Calculated properties

With r2SCAN+rVV10, we obtain for V/N co-doped o-Hf$_{0.5}$Zr$_{0.5}$O$_2$ (nonpolar Pbcn, V on 6.25% of cation sites, N on 3.12% of anion sites) (zero stress, one Hf$_{15}$Zr$_{15}$V$_2$O$_{62}$N$_2$ special quasirandom structure (SQS)) an effective coordination number (ECN) of O of 2.9, a mean bond length around O of 2.075 angstrom, an effective coordination number (ECN) of N of 1.0 and a mean bond length around N of 1.664 angstrom.